Relaxed structures from a DFT study of interstitial H near the interface of amorphous La2O3 on amorphous HfO2

They can include metastable forms and reference structures, such as a clean host or a free molecule. Learned potentials proposed many of the starting structures, and made any amorphous part.

A periodic cell (HHf40La36O134, net moment 1 μB), relaxed in HSE06:
211
Lattice="11 0 0 0 11 0 0 0 24.8596" pbc="T T T"
O 4.356 6.159 0.329
Hf 9.582 7.154 0.322
O 8.14 2.263 0.389
La 1.119 4.841 0.366
O 0.47 7.508 0.846
O 0.361 10.931 0.767
La 7.539 10.568 0.895
La 4.482 1.957 1.088
O 8.661 8.52 1.425
O 0.238 2.986 1.466
La 7.438 4.394 1.458
O 9.416 5.628 1.637
O 5.705 8.561 1.601
O 2.387 9.273 2.017
O 6.019 0.433 2.411
O 4.877 3.533 2.712
O 1.573 5.477 2.682
La 4.024 5.793 2.835
La 0.824 0.621 2.893
O 3.22 0.937 2.856
O 6.455 5.901 3.089
La 4.319 9.761 3.119
La 1.026 7.837 3.321
La 7.777 7.732 3.414
O 9.399 0.106 3.477
O 8.165 3.498 3.53
La 10.656 4.096 3.496
La 7.583 1.306 4.045
O 3.251 7.601 4.227
O 9.819 7.741 4.43
O 1.11 2.439 4.455
La 3.638 2.473 4.58
O 1.097 9.998 4.571
O 6.426 9.105 4.845
La 6.5 4.52 5.027
O 4.1 4.833 5.06
H 6.046 9.882 5.289
O 5.875 2.365 5.626
La 9.873 10.005 5.69
O 10.378 4.345 5.764
O 7.469 6.354 5.999
O 8.415 0.77 6.163
La 2.455 10.303 6.382
La 2.792 6.347 6.464
La 9.777 6.421 6.566
O 0.863 7.643 6.551
O 2.898 1.723 6.772
La 0.642 2.621 6.824
La 5.971 7.702 7.148
O 0.445 10.785 7.26
La 6.658 1.074 7.565
O 1.899 4.458 7.606
O 3.645 8.552 7.568
O 9.214 8.662 7.68
O 4.583 5.676 7.919
O 6.227 9.783 8.07
La 4.016 3.35 8.218
La 0.461 8.665 8.632
O 6.477 3.121 8.777
O 9.852 5.902 8.865
O 0.681 2.374 9.255
O 4.48 1.041 9.534
O 6.394 7.301 9.477
La 4.372 9.703 9.529
O 7.704 0.526 9.609
La 7.803 4.98 9.714
La 8.001 9.171 9.659
La 0.658 4.813 9.913
O 1.87 7.008 9.945
O 2.133 10.163 9.853
La 9.855 1.112 10.216
La 4.142 6.247 10.182
O 3.062 3.921 10.371
O 10.233 9.612 10.383
La 2.254 1.333 10.615
O 9.384 3.496 10.568
La 6.209 1.967 11.09
O 5.931 4.331 11.2
O 3.986 8.452 11.566
La 1.415 8.781 11.747
O 8.121 5.695 12.035
O 8.372 1.293 12.111
O 0.173 1.43 12.197
O 3.871 1.635 12.308
O 7.659 9.581 12.251
O 1.015 4.719 12.432
O 10.853 7.171 12.372
O 4.361 5.828 12.542
La 9.557 3.364 12.875
La 3.119 3.81 12.913
Hf 6.407 5.16 12.974
La 8.707 7.711 13.055
O 2.054 10.72 13.154
O 7.16 3.282 13.369
Hf 4.254 7.671 13.404
Hf 8.024 0.04 13.543
O 6.014 0.763 13.573
O 2.236 7.543 13.631
O 6.277 7.222 13.677
Hf 0.764 6.195 13.835
Hf 3.897 0.37 13.95
Hf 0.419 0.633 14.068
O 9.838 9.927 14.08
O 4.413 9.444 14.429
O 9.601 1.561 14.508
O 1.356 2.314 14.626
O 5.228 4.357 14.552
O 10.598 4.604 14.727
O 2.383 5.052 14.918
O 7.852 5.812 14.893
O 4.151 2.004 15.022
Hf 6.252 2.425 14.954
O 10.269 7.275 15.012
O 7.641 8.99 15.445
O 4.488 7.065 15.503
O 7.494 0.769 15.624
Hf 6.592 7.16 15.789
O 2.708 10.878 15.88
Hf 1.113 3.731 15.99
Hf 9.701 9.001 16.017
O 10.962 0.026 16.142
O 8.046 3.299 16.052
Hf 4.125 4.913 16.165
Hf 9.391 5.49 16.154
Hf 3.94 9.138 16.422
O 5.117 0.063 16.468
Hf 9.256 1.483 16.601
O 5.429 3.003 16.874
O 2.901 3.448 16.881
O 0.391 5.697 16.885
O 8.641 7.222 17.041
Hf 6.82 10.297 17.042
Hf 3.734 1.537 17.16
O 10.655 2.924 17.158
O 2.218 8.401 17.186
O 5.751 8.498 17.226
O 5.903 5.583 17.257
O 8.82 10.487 17.411
Hf 1.416 10.367 17.512
O 3.321 6.072 17.654
O 10.815 8.965 17.7
Hf 7.091 3.666 17.842
O 1.801 1.397 18.013
O 8.719 4.919 18.031
O 7.9 1.83 18.187
O 3.464 10.362 18.242
Hf 1.4 6.638 18.31
O 1.376 4.542 19.008
Hf 4.792 6.266 19.007
O 6.202 10.357 18.985
O 4.553 1.718 19.138
O 10.095 1.069 19.201
Hf 0.525 2.652 19.168
Hf 8.83 6.558 19.177
O 8.412 8.54 19.208
Hf 9.809 10.032 19.299
O 0.895 10.306 19.517
O 10.795 7.003 19.626
O 6.801 6.548 19.677
O 6.958 3.423 19.835
O 4.368 4.58 19.873
Hf 4.427 10.832 19.944
O 2.671 6.669 20.087
O 4.737 7.973 20.095
Hf 6.635 8.672 20.16
Hf 8.39 1.883 20.34
O 9.884 3.352 20.284
O 1.665 2.64 20.837
Hf 5.187 2.868 20.797
Hf 2.361 4.704 20.838
O 8.406 10.77 20.754
O 3.112 9.69 21.149
O 10.283 9.172 21.226
O 9.004 5.92 21.272
Hf 1.18 9.991 21.423
O 5.686 9.998 21.415
O 0.577 5.284 21.491
O 6.65 1.713 21.631
O 4.066 1.093 21.655
Hf 3.541 7.683 21.849
O 7.516 7.998 21.819
Hf 10.735 7.087 21.925
O 3.646 3.52 22.071
Hf 10.053 4.099 22.234
O 6.037 4.282 22.256
O 9.03 2.256 22.378
O 1.47 8.165 22.365
Hf 7.273 5.978 22.469
Hf 8.518 9.633 22.519
O 2.915 5.88 22.59
O 1.037 0.446 22.687
O 5.297 6.723 22.696
Hf 2.395 2.059 22.863
Hf 4.907 10.727 23.13
O 0.604 3.188 23.32
O 8.323 4.429 23.367
O 9.702 8.221 23.397
Hf 7.188 2.61 23.457
Hf 4.425 4.804 23.61
O 10.505 5.833 23.636
O 3.998 8.845 23.659
O 6.586 9.458 23.862
O 8.885 10.894 23.903
O 3.282 0.62 24.119
O 5.98 1.008 24.21
O 7.338 6.655 24.415
O 3.031 3.468 24.492
La 10.329 1.595 24.551
Hf 5.596 7.773 24.647
O 5.817 3.682 24.686
La 1.678 9.377 24.796

A periodic cell (HHf40La36O134, charge -1), relaxed in HSE06:
211
Lattice="11 0 0 0 11 0 0 0 24.8596" pbc="T T T"
La 1.853 9.315 0.02
O 4.416 6.198 0.324
Hf 9.592 7.157 0.295
O 8.21 2.252 0.357
La 1.133 4.833 0.419
O 0.483 7.51 0.837
O 0.592 10.94 0.831
La 7.552 10.606 0.897
La 4.433 1.984 1.103
O 8.787 8.593 1.373
O 0.239 3.025 1.507
La 7.443 4.374 1.483
O 5.863 8.64 1.543
O 9.386 5.669 1.666
O 2.733 8.822 1.99
O 6.017 0.609 2.326
O 4.567 3.663 2.625
O 1.551 5.59 2.818
La 0.769 0.784 2.942
La 4.047 5.96 2.876
O 3.214 0.911 2.971
O 6.413 5.854 3.059
La 4.507 9.833 3.158
La 7.81 7.719 3.313
La 0.915 7.858 3.253
O 9.467 0.315 3.48
O 8.072 3.5 3.547
La 10.573 4.169 3.568
La 7.502 1.255 4.12
O 9.863 7.73 4.369
O 6.825 9.441 4.447
O 1.052 9.967 4.432
O 1.078 2.579 4.486
La 3.595 2.619 4.59
O 3.959 7.886 4.613
La 6.519 4.622 5.098
O 4.108 4.934 5.066
H 4.707 10.717 5.478
O 5.847 2.447 5.614
La 9.812 10.035 5.623
O 10.154 4.331 5.797
O 7.37 6.637 5.819
O 8.425 0.821 6.238
La 5.78 8.38 6.218
La 2.441 10.359 6.229
O 0.856 7.548 6.505
La 2.849 6.36 6.609
La 9.695 6.484 6.568
O 2.825 1.739 6.717
La 0.55 2.618 6.853
O 0.429 10.786 7.163
O 3.518 8.677 7.538
La 6.603 1.074 7.572
O 1.8 4.441 7.629
O 9.26 8.699 7.579
O 6.191 9.726 8.005
O 4.481 5.521 8.054
La 3.924 3.284 8.286
La 0.499 8.713 8.559
O 6.434 3.059 8.829
O 9.786 5.939 8.868
O 0.651 2.309 9.25
O 4.442 0.982 9.523
La 7.957 9.017 9.51
La 4.341 9.648 9.474
O 7.636 0.448 9.597
La 7.77 4.985 9.751
La 0.649 4.833 9.895
O 1.869 7.016 9.899
O 6.504 7.154 9.877
O 2.101 10.143 9.878
La 9.784 1.038 10.198
La 4.284 6.233 10.216
O 10.195 9.548 10.309
O 3.007 3.842 10.418
O 9.389 3.466 10.551
La 2.196 1.286 10.659
La 6.175 1.911 11.073
O 5.9 4.289 11.25
O 3.97 8.439 11.581
La 1.418 8.716 11.704
O 8.345 1.275 12.098
O 8.174 5.567 12.132
O 0.138 1.359 12.184
O 3.865 1.6 12.318
O 7.659 9.568 12.275
O 1.001 4.697 12.432
O 10.842 7.138 12.36
O 4.355 5.803 12.588
La 9.536 3.353 12.841
La 3.118 3.792 12.886
Hf 6.408 5.118 13.013
La 8.686 7.69 13.002
O 2.045 10.687 13.162
O 7.154 3.237 13.404
Hf 4.246 7.656 13.406
Hf 8.012 0.023 13.54
O 6.004 0.725 13.599
O 2.228 7.511 13.632
O 6.28 7.195 13.69
Hf 0.75 6.17 13.828
Hf 3.883 0.344 13.955
Hf 0.4 0.593 14.053
O 9.832 9.904 14.093
O 4.412 9.423 14.447
O 9.594 1.542 14.507
O 1.354 2.277 14.611
O 5.228 4.324 14.58
O 10.595 4.575 14.733
O 2.378 5.028 14.922
O 7.829 5.774 14.937
O 4.147 1.972 15.04
Hf 6.244 2.386 14.972
O 10.252 7.247 15
O 4.487 7.047 15.517
O 7.638 8.967 15.466
O 7.497 0.749 15.643
Hf 6.589 7.139 15.794
O 2.716 10.857 15.898
Hf 1.111 3.695 15.966
Hf 9.699 8.97 16.017
O 10.972 0.017 16.148
O 8.059 3.273 16.071
Hf 4.113 4.895 16.168
Hf 9.394 5.468 16.159
Hf 3.95 9.12 16.436
O 5.128 0.039 16.487
Hf 9.267 1.465 16.592
O 5.437 2.97 16.896
O 2.895 3.425 16.882
O 0.394 5.683 16.893
Hf 6.835 10.273 17.048
O 8.663 7.207 17.054
Hf 3.742 1.517 17.167
O 10.673 2.899 17.171
O 2.225 8.384 17.195
O 5.905 5.56 17.266
O 5.756 8.47 17.254
O 8.834 10.479 17.422
Hf 1.421 10.351 17.518
O 3.327 6.056 17.666
O 10.821 8.951 17.7
Hf 7.104 3.643 17.849
O 1.812 1.376 18.038
O 8.728 4.905 18.042
O 7.939 1.823 18.21
Hf 1.409 6.624 18.309
O 3.473 10.345 18.251
O 1.394 4.537 19.021
Hf 4.816 6.259 18.999
O 6.218 10.357 18.987
O 4.565 1.713 19.149
Hf 0.543 2.647 19.177
Hf 8.849 6.548 19.181
O 8.429 8.531 19.209
O 10.128 1.052 19.252
Hf 9.831 10.017 19.312
O 0.915 10.268 19.529
O 10.815 6.994 19.637
O 6.821 6.537 19.683
O 6.98 3.412 19.848
O 4.392 4.577 19.875
Hf 4.437 10.826 19.943
O 2.68 6.673 20.099
O 4.753 7.968 20.085
Hf 6.65 8.67 20.153
O 9.906 3.345 20.303
Hf 8.417 1.871 20.353
Hf 5.211 2.865 20.804
Hf 2.39 4.707 20.843
O 8.417 10.756 20.769
O 1.688 2.645 20.851
O 3.121 9.688 21.146
O 10.307 9.164 21.235
O 9.034 5.916 21.278
Hf 1.192 9.989 21.449
O 5.693 9.992 21.405
O 0.603 5.263 21.503
O 6.671 1.709 21.649
O 4.088 1.096 21.654
Hf 3.568 7.69 21.84
O 7.526 7.995 21.805
Hf 10.773 7.073 21.925
O 3.676 3.527 22.076
Hf 10.082 4.085 22.259
O 6.059 4.289 22.266
O 9.061 2.237 22.401
O 1.496 8.173 22.406
Hf 7.299 5.983 22.458
Hf 8.524 9.623 22.534
O 2.947 5.89 22.59
O 1.058 0.471 22.682
O 5.325 6.734 22.685
Hf 2.416 2.071 22.861
Hf 4.952 10.761 23.119
O 0.617 3.174 23.357
O 8.348 4.44 23.366
O 9.677 8.152 23.352
Hf 7.221 2.621 23.468
Hf 4.452 4.822 23.624
O 4.059 8.873 23.645
O 10.563 5.808 23.658
O 6.653 9.492 23.823
O 9.007 10.818 23.951
O 3.32 0.635 24.115
O 6.015 1.025 24.215
O 7.374 6.673 24.404
O 3.031 3.497 24.48
La 10.399 1.535 24.566
Hf 5.645 7.799 24.63
O 5.834 3.678 24.702

A periodic cell (HHf40La36O134, charge -1), relaxed in HSE06:
211
Lattice="11 0 0 0 11 0 0 0 24.8596" pbc="T T T"
La 1.962 9.241 0.059
O 8.254 2.178 0.335
O 4.415 6.176 0.274
Hf 9.604 7.144 0.279
La 1.141 4.763 0.447
O 0.508 7.505 0.76
La 7.559 10.567 0.883
O 0.697 10.869 0.889
La 4.4 1.931 1.099
La 7.543 4.347 1.421
O 8.835 8.555 1.408
O 0.23 3.001 1.495
O 5.888 8.603 1.538
O 9.458 5.65 1.65
O 2.869 8.57 2.006
O 6.008 0.599 2.268
O 4.001 3.72 2.42
La 3.984 5.974 2.76
O 1.458 5.664 2.918
O 6.348 5.745 2.934
La 0.763 0.741 3.008
O 3.251 0.807 3.174
La 0.733 7.896 3.153
La 4.547 9.751 3.208
La 7.712 7.682 3.334
O 8.056 3.442 3.484
O 9.511 0.22 3.552
La 10.517 4.197 3.593
La 7.497 1.184 4.094
O 9.772 7.752 4.376
O 6.738 9.483 4.414
O 1.096 9.89 4.387
O 0.974 2.603 4.47
La 3.438 2.768 4.537
O 4.113 5.036 4.965
O 3.987 8.258 4.989
La 6.485 4.566 5.083
O 5.755 2.317 5.352
O 7.316 6.627 5.6
La 9.823 9.99 5.652
O 10.008 4.345 5.798
La 2.663 10.426 6.162
O 8.385 0.816 6.264
La 2.748 6.576 6.479
La 6.05 8.433 6.497
La 9.552 6.502 6.598
O 0.615 7.562 6.598
O 2.735 1.886 6.661
La 0.44 2.627 6.842
O 5.07 10.513 7.068
O 0.539 10.748 7.076
O 8.517 8.72 7.382
La 6.574 1.293 7.533
H 6.376 3.862 7.596
O 1.634 4.492 7.615
O 2.987 8.717 7.747
O 4.211 5.712 7.985
La 3.669 3.457 8.248
La 0.684 8.864 8.553
O 9.598 6.011 8.889
O 5.818 8.022 9.052
O 0.492 2.269 9.218
La 4.434 9.977 9.315
O 7.684 2.35 9.377
O 4.36 1.433 9.483
O 6.79 10.777 9.604
La 7.873 4.646 9.682
La 7.955 8.852 9.685
La 0.573 4.953 9.95
La 4.073 6.598 10.035
O 1.775 7.119 10.039
O 2.124 10.263 10.02
La 9.601 1.153 10.106
O 10.1 9.772 10.09
O 2.809 3.966 10.399
La 2.081 1.39 10.679
O 9.656 3.721 10.764
O 5.9 4.116 11.126
La 6.104 1.732 11.167
O 3.966 8.57 11.595
O 7.826 5.995 11.733
La 1.436 8.814 11.765
O 8.347 1.219 12.086
O 0.106 1.322 12.223
O 3.809 1.621 12.35
O 4.424 5.888 12.378
O 10.838 7.172 12.395
O 7.703 9.525 12.364
O 1.004 4.721 12.475
La 3.156 3.9 12.768
Hf 6.383 5.139 12.813
La 9.721 3.256 12.956
La 8.696 7.67 13.126
O 2.053 10.681 13.25
O 7.257 3.35 13.369
Hf 4.282 7.701 13.357
Hf 8.053 0.015 13.588
O 6.04 0.785 13.587
O 2.276 7.513 13.613
O 6.263 7.189 13.703
Hf 0.784 6.204 13.845
Hf 3.895 0.376 13.977
Hf 0.419 0.549 14.105
O 9.884 9.885 14.128
O 4.442 9.446 14.44
O 9.575 1.473 14.547
O 5.234 4.369 14.48
O 1.294 2.285 14.623
O 10.626 4.605 14.751
Hf 6.306 2.474 14.928
O 2.411 5.031 14.898
O 7.934 5.857 14.874
O 4.199 1.99 15.059
O 10.334 7.265 15.061
O 4.481 7.058 15.498
O 7.672 8.957 15.472
O 7.487 0.77 15.666
Hf 6.58 7.125 15.768
O 2.732 10.876 15.917
Hf 1.142 3.71 15.975
O 8.083 3.3 16.064
Hf 4.139 4.892 16.116
Hf 9.739 8.969 16.065
O 10.992 0.004 16.192
Hf 9.43 5.488 16.174
Hf 3.964 9.112 16.42
O 5.128 0.016 16.499
Hf 9.283 1.452 16.65
O 5.469 3.022 16.855
O 2.928 3.429 16.867
O 0.429 5.671 16.907
Hf 6.845 10.264 17.032
O 8.722 7.214 17.086
Hf 3.779 1.528 17.155
O 10.695 2.901 17.165
O 5.943 5.572 17.215
O 2.239 8.379 17.192
O 5.769 8.455 17.233
O 8.839 10.457 17.436
O 3.354 6.038 17.64
Hf 1.458 10.356 17.555
Hf 7.125 3.659 17.848
O 10.86 8.953 17.753
O 1.859 1.384 18.043
O 8.76 4.898 18.048
O 7.918 1.824 18.207
Hf 1.447 6.624 18.306
O 3.492 10.314 18.269
O 1.428 4.511 19.01
Hf 4.842 6.248 18.967
O 6.251 10.33 18.981
O 10.124 1.06 19.147
O 4.619 1.7 19.131
Hf 0.574 2.636 19.168
Hf 8.889 6.538 19.191
O 8.475 8.521 19.242
Hf 9.859 10.022 19.329
O 6.848 6.523 19.64
O 0.937 10.322 19.569
O 10.858 6.964 19.652
O 4.437 4.566 19.848
O 7.019 3.428 19.852
Hf 4.473 10.81 19.936
O 2.705 6.653 20.084
O 4.775 7.941 20.072
Hf 6.672 8.637 20.137
Hf 8.443 1.871 20.343
O 9.943 3.31 20.316
Hf 5.249 2.853 20.785
Hf 2.423 4.684 20.825
O 8.48 10.772 20.781
O 1.71 2.62 20.85
O 10.346 9.139 21.241
O 3.158 9.664 21.153
O 9.06 5.881 21.282
O 5.734 9.968 21.393
O 0.636 5.215 21.504
Hf 1.228 9.961 21.474
O 4.119 1.072 21.644
O 6.702 1.691 21.625
Hf 3.604 7.657 21.831
O 7.541 7.965 21.793
Hf 10.816 7.03 21.926
O 3.712 3.502 22.038
Hf 10.113 4.048 22.283
O 6.094 4.253 22.284
O 9.08 2.207 22.405
O 1.534 8.139 22.421
Hf 7.334 5.954 22.465
Hf 8.552 9.588 22.519
O 2.99 5.856 22.562
O 1.088 0.441 22.703
O 5.365 6.704 22.672
Hf 2.446 2.049 22.841
Hf 4.979 10.731 23.102
O 9.669 8.083 23.32
O 0.628 3.123 23.371
O 8.372 4.408 23.398
Hf 7.248 2.578 23.464
Hf 4.475 4.772 23.614
O 4.099 8.84 23.632
O 10.599 5.759 23.658
O 6.681 9.457 23.817
O 9.068 10.736 23.965
O 3.355 0.599 24.118
O 6.046 0.99 24.186
O 3.042 3.435 24.41
O 7.404 6.644 24.413
La 10.458 1.453 24.578
Hf 5.671 7.763 24.619
O 5.841 3.626 24.732

A periodic cell (Hf40La36O134), relaxed in r2SCAN:
210
Lattice="11 0 0 0 11 0 0 0 24.8596" pbc="T T T"
La 1.894 9.266 0.012
O 4.466 6.175 0.312
Hf 9.599 7.128 0.269
O 8.231 2.233 0.355
La 1.089 4.806 0.437
O 0.501 7.471 0.804
La 7.628 10.589 0.945
O 0.647 10.89 0.886
La 4.429 1.975 1.102
La 7.462 4.397 1.404
O 9.504 5.506 1.487
O 8.828 8.51 1.454
O 0.242 2.982 1.552
O 5.907 8.59 1.576
O 2.851 8.616 1.965
O 6.013 0.598 2.323
O 4.482 3.707 2.586
La 4.047 6.024 2.766
O 1.605 5.602 2.857
La 0.662 0.827 2.963
O 6.437 5.898 3.055
La 4.514 9.795 3.14
O 3.171 0.857 3.174
La 0.858 7.843 3.209
O 9.292 0.149 3.348
La 7.778 7.744 3.402
O 8.048 3.512 3.508
La 10.483 4.327 3.612
La 7.479 1.288 4.09
O 9.886 7.047 4.184
O 0.879 9.946 4.414
O 0.967 2.636 4.505
La 3.425 2.779 4.569
O 6.622 9.475 4.613
O 3.833 8.253 4.832
O 4.151 5.112 5.019
La 6.504 4.607 5.085
O 5.744 2.379 5.564
La 9.76 10.074 5.714
O 7.364 6.633 5.815
O 9.982 4.259 5.88
La 2.419 10.3 6.127
O 8.589 0.971 6.243
La 5.725 8.218 6.4
O 0.791 7.634 6.455
O 2.834 1.64 6.622
La 2.77 6.375 6.604
La 9.684 6.443 6.585
La 0.432 2.56 6.851
O 0.449 10.761 7.142
O 1.78 4.407 7.5
La 6.678 1.157 7.584
O 3.429 8.7 7.642
O 9.188 8.731 7.562
O 6.122 9.843 7.922
O 4.449 5.539 7.998
La 3.887 3.263 8.249
La 0.514 8.681 8.596
O 6.449 3.127 8.765
O 9.806 6.018 8.919
O 0.65 2.321 9.246
O 4.438 1.065 9.511
La 7.927 9.052 9.532
La 4.328 9.714 9.507
O 7.629 0.473 9.613
La 7.753 5.01 9.726
O 6.415 7.24 9.721
La 0.622 4.842 9.941
O 1.851 6.99 9.855
O 2.068 10.175 9.929
La 9.803 1.037 10.229
La 4.223 6.25 10.186
O 10.172 9.533 10.334
O 2.994 3.874 10.389
O 9.372 3.478 10.541
La 2.196 1.33 10.698
La 6.181 1.938 11.121
O 5.896 4.311 11.232
O 3.936 8.46 11.592
La 1.391 8.774 11.767
O 8.365 1.28 12.123
O 8.149 5.614 12.081
O 0.15 1.389 12.211
O 3.91 1.607 12.321
O 10.867 7.111 12.348
O 7.652 9.59 12.266
O 1.005 4.686 12.449
O 4.348 5.819 12.58
La 9.546 3.37 12.863
La 3.128 3.797 12.924
Hf 6.403 5.148 13.003
La 8.707 7.704 12.99
O 2.065 10.725 13.168
O 7.15 3.256 13.387
Hf 4.242 7.668 13.41
Hf 8.031 0.023 13.564
O 6.027 0.738 13.609
O 6.281 7.216 13.675
O 2.224 7.542 13.676
Hf 0.76 6.177 13.857
Hf 3.91 0.352 13.971
Hf 0.426 0.621 14.096
O 9.868 9.909 14.087
O 4.442 9.433 14.448
O 9.614 1.557 14.531
O 1.376 2.306 14.642
O 5.242 4.35 14.58
O 10.608 4.573 14.746
O 2.392 5.051 14.939
O 7.844 5.781 14.895
O 4.158 2.001 15.032
Hf 6.261 2.405 14.976
O 10.264 7.25 14.99
O 7.651 8.99 15.442
O 4.502 7.061 15.523
O 7.515 0.779 15.655
Hf 6.614 7.154 15.784
O 2.727 10.866 15.89
Hf 1.129 3.721 16.009
Hf 9.711 8.955 16.011
O 8.084 3.325 16.076
O 10.987 0.033 16.167
Hf 4.137 4.908 16.179
Hf 9.37 5.419 16.161
Hf 3.973 9.116 16.435
O 5.141 0.058 16.476
Hf 9.291 1.463 16.621
O 5.45 2.983 16.897
O 2.921 3.438 16.9
O 0.385 5.703 16.894
O 8.644 7.188 17.031
Hf 6.847 10.292 17.055
Hf 3.754 1.528 17.17
O 10.669 2.923 17.178
O 2.242 8.383 17.184
O 5.93 5.573 17.267
O 5.782 8.48 17.259
O 8.85 10.467 17.419
Hf 1.439 10.348 17.516
O 3.335 6.067 17.667
O 10.841 8.923 17.694
Hf 7.107 3.652 17.867
O 1.824 1.381 18.028
O 8.746 4.891 18.069
O 7.917 1.812 18.203
Hf 1.412 6.652 18.294
O 3.491 10.341 18.253
O 1.407 4.525 19.001
Hf 4.831 6.264 18.996
O 6.237 10.373 18.995
O 4.573 1.713 19.149
O 10.126 1.046 19.196
Hf 0.558 2.641 19.177
Hf 8.863 6.543 19.184
O 8.439 8.526 19.191
Hf 9.847 10.008 19.303
O 0.933 10.273 19.527
O 10.83 6.994 19.64
O 6.835 6.52 19.711
O 7.001 3.412 19.867
O 4.413 4.573 19.86
Hf 4.451 10.819 19.948
O 2.688 6.675 20.1
O 4.763 7.984 20.066
Hf 6.668 8.669 20.151
Hf 8.424 1.857 20.343
O 9.913 3.325 20.299
Hf 5.22 2.856 20.802
Hf 2.401 4.7 20.825
O 8.436 10.748 20.763
O 1.694 2.623 20.851
O 10.32 9.153 21.229
O 3.135 9.683 21.155
O 9.047 5.898 21.264
O 5.716 9.982 21.416
O 0.615 5.24 21.48
Hf 1.203 9.981 21.453
O 6.677 1.681 21.645
O 4.099 1.087 21.667
Hf 3.587 7.681 21.831
O 7.552 7.989 21.802
Hf 10.795 7.059 21.914
O 3.679 3.519 22.061
Hf 10.091 4.068 22.252
O 6.061 4.276 22.261
O 9.077 2.205 22.402
Hf 7.309 5.966 22.427
O 1.513 8.164 22.415
Hf 8.543 9.614 22.531
O 2.958 5.883 22.59
O 1.069 0.454 22.701
O 5.345 6.734 22.67
Hf 2.433 2.061 22.86
Hf 4.974 10.75 23.128
O 0.625 3.163 23.357
O 8.348 4.418 23.357
O 9.698 8.144 23.351
Hf 7.236 2.587 23.459
Hf 4.457 4.805 23.607
O 10.571 5.795 23.619
O 4.091 8.861 23.653
O 6.693 9.472 23.838
O 9.053 10.778 23.976
O 3.334 0.615 24.134
O 6.039 1.003 24.23
O 7.406 6.656 24.395
O 3.041 3.469 24.469
La 10.433 1.507 24.566
Hf 5.686 7.796 24.622
O 5.83 3.639 24.694
